At the r2SCAN+rVV10 level, PbI2Cl2 (C2/c) shows a mass that the first step gives off as I of 47.7 %.